With PBEsol, we obtain for vacancy-assisted diffusion of substitutional titanium on iridium sites in fcc Ir (space group Fm-3m) (path: the lowest for long-range travel) (remark: a rival form or path lies close; this method missed its lab check) a migration volume (positive if pressure raises the barrier) of 3.3 Å³, a slope of the migration barrier with tensile biaxial strain in the (111) plane (minimum over orientations) of -154 meV/%, a slope of the migration barrier with tensile biaxial strain in the (111) plane (maximum over orientations) of -80 meV/%, a slope of the migration barrier with tensile strain under uniaxial stress along [100] (minimum over orientations) of -193 meV/% and a slope of the migration barrier with tensile strain under uniaxial stress along [100] (maximum over orientations) of 66 meV/%.
With PBEsol, we obtain for Fe migration by the interstitial mechanism in HfZrO4 (space group Pc) (an ordered alloy, path: the lowest for long-range travel along one line, charge +3) (remark: a change of spin could lower the barrier; a rival form or path lies close; not checked against measurements) a migration volume (positive if pressure raises the barrier) of -3.1 Å³.
With PBEsol, we obtain for carbon diffusing interstitially in bixbyite In2O3 (space group Ia-3) (path: the lowest for long-range travel, charge +4) (remark: a rival form or path lies close; not checked against measurements) a migration volume (positive if pressure raises the barrier) of -1.4 Å³, a slope of the migration barrier with tensile biaxial strain in the (001) plane (minimum over orientations) of -67 meV/%, a slope of the migration barrier with tensile biaxial strain in the (001) plane (maximum over orientations) of 67 meV/%, a slope of the migration barrier with tensile strain under uniaxial stress along [110] (minimum over orientations) of -48 meV/% and a slope of the migration barrier with tensile strain under uniaxial stress along [110] (maximum over orientations) of 93 meV/%.
Calculations on iron diffusing interstitially in polar orthorhombic HfO2 (space group Pca21) (path: the lowest for long-range travel along one line, charge +3) with HSE06 (remark: a change of spin could lower the barrier; a rival form or path lies close; not checked against measurements) yield a migration volume (positive if pressure raises the barrier) of -2.6 Å³.
Calculations on boron diffusing interstitially in diamond cubic Si (path: the lowest for long-range travel, charge +1) with HSE06 (remark: a rival form or path lies close; the same calculation in r2SCAN missed its lab check) yield a migration volume (positive if pressure raises the barrier) of 15.9 Å³, a slope of the migration barrier with tensile biaxial strain in the (001) plane of -122 meV/%, a slope of the migration barrier with tensile strain under uniaxial stress along [110] (minimum over orientations) of -82 meV/% and a slope of the migration barrier with tensile strain under uniaxial stress along [110] (maximum over orientations) of -32 meV/%.
Calculations on Ga migration by the vacancy mechanism in alpha-Ti (space group P63/mmc) (path: the lowest for long-range travel within one plane, on Ti's site, paired with a vacancy of Ti) with r2SCAN (remark: a rival form or path lies close; the same calculation in PBEsol missed its lab check) yield a migration volume (positive if pressure raises the barrier) of 1.4 Å³, a slope of the migration barrier with tensile biaxial strain in the (001) plane of -91 meV/%, a slope of the migration barrier with tensile strain under uniaxial stress along [100] (minimum over orientations) of -69 meV/% and a slope of the migration barrier with tensile strain under uniaxial stress along [100] (maximum over orientations) of 52 meV/%.
Calculations on vacancy-assisted diffusion of substitutional phosphorus on nitrogen sites in beta-Si3N4 (path: the lowest for long-range travel along one line, charge +1) with PBEsol (remark: a rival form or path lies close; not checked against measurements) yield a migration volume (positive if pressure raises the barrier) of 1.8 Å³, a slope of the migration barrier with tensile biaxial strain in the (001) plane of -36 meV/%, a slope of the migration barrier with tensile strain under uniaxial stress along [100] (minimum over orientations) of -137 meV/% and a slope of the migration barrier with tensile strain under uniaxial stress along [100] (maximum over orientations) of 68 meV/%.
Calculations on vacancy-assisted diffusion of substitutional manganese on aluminum sites in fcc Al (path: the lowest for long-range travel) with PBEsol (remark: a rival form or path lies close; this method missed its lab check) yield a migration volume (positive if pressure raises the barrier) of 8.1 Å³, a slope of the migration barrier with tensile biaxial strain in the (111) plane (minimum over orientations) of -72 meV/%, a slope of the migration barrier with tensile biaxial strain in the (111) plane (maximum over orientations) of -21 meV/%, a slope of the migration barrier with tensile strain under uniaxial stress along [100] (minimum over orientations) of -63 meV/% and a slope of the migration barrier with tensile strain under uniaxial stress along [100] (maximum over orientations) of 13 meV/%.
Calculations on silver diffusing interstitially in periclase (MgO) (path: the lowest for long-range travel, charge +1) with HSE06 (remark: a rival form or path lies close; not checked against measurements) yield a migration volume (positive if pressure raises the barrier) of -0.2 Å³, a slope of the migration barrier with tensile biaxial strain in the (001) plane (minimum over orientations) of -291 meV/%, a slope of the migration barrier with tensile biaxial strain in the (001) plane (maximum over orientations) of 150 meV/%, a slope of the migration barrier with tensile strain under uniaxial stress along [110] (minimum over orientations) of -162 meV/% and a slope of the migration barrier with tensile strain under uniaxial stress along [110] (maximum over orientations) of 71 meV/%.
Calculations on vacancy-assisted diffusion of substitutional fluorine on oxygen sites in monoclinic Ga2O3 (path: the lowest for long-range travel along one line, charge +3) with PBEsol (remark: the pair may not be bound; a rival form or path lies close; not checked against measurements) yield a migration volume (positive if pressure raises the barrier) of -3.4 Å³, a slope of the migration barrier with tensile biaxial strain in the (001) plane of 77 meV/% and a slope of the migration barrier with tensile strain under uniaxial stress along [100] of 108 meV/%.
With PBEsol, we obtain for Li migration by the interstitial mechanism in diamond-cubic Ge (space group Fd-3m) (path: the lowest for long-range travel, charge +1) (remark: the same calculation in r2SCAN missed its lab check) a migration volume (positive if pressure raises the barrier) of 2.9 Å³, a slope of the migration barrier with tensile biaxial strain in the (001) plane of -14 meV/%, a slope of the migration barrier with tensile strain under uniaxial stress along [110] (minimum over orientations) of -15 meV/% and a slope of the migration barrier with tensile strain under uniaxial stress along [110] (maximum over orientations) of 2 meV/%.
Calculations on indium diffusing interstitially in monoclinic ZrO2 (space group P21/c) (path: the lowest for long-range travel within one plane, charge +1) with PBEsol (remark: a rival form or path lies close; not checked against measurements) yield a migration volume (positive if pressure raises the barrier) of 4.7 Å³, a slope of the migration barrier with tensile biaxial strain in the (001) plane of 39 meV/% and a slope of the migration barrier with tensile strain under uniaxial stress along [100] of 47 meV/%.